Crystal & Case & Functional & Result \\
\hline
gaseous TeO2Cl2⁻ & doublet, anion of: dichlorodioxotellurium & ωB97X-D3(BJ) & min. Te-O distance (centre to ligand) 1.777 Å; max. central atom-ligand distance d(Te-O) 1.944 Å; distance between the central Te atom and a coordinating Cl atom 2.519 Å; chlorine–tellurium–chlorine angle 153 degrees; smallest ∠(Cl–Te–O) 78 degrees; largest Cl–Te–O bond angle 98 degrees \\
gaseous TeO2F & name: fluorodioxotellurium & ωB97X-D3(BJ) & min. Te-O distance (centre to ligand) 1.761 Å; max. central atom-ligand distance d(Te-O) 1.924 Å; distance between the tellurium and fluorine atoms 1.887 Å; smallest ∠(F–Te–O) 95 degrees; largest F–Te–O bond angle 102 degrees; oxygen–tellurium–oxygen angle 102 degrees \\